Crystal  Space group  Case  Method  Remark  Volume [Å³ per atom]
MnHg2Ga2  Fmmm  ε_biax = -3.6% in the (001) plane  MACE-MPA-0 (machine-learned potential)  not the ground state  21
Ag3Co3Sn2  R3m  spin polarization neglected  PBE  -  16